Calculations on Sc2Mn3RuSi4 in C222 with LDA (remark: doubtful: it includes the strain energy of another functional's geometry) yield an enthalpy of mixing ΔH_mix from the I4/mmm end members ScMn2Si2 and ScRu2Si2 of 42.04 meV atom⁻¹.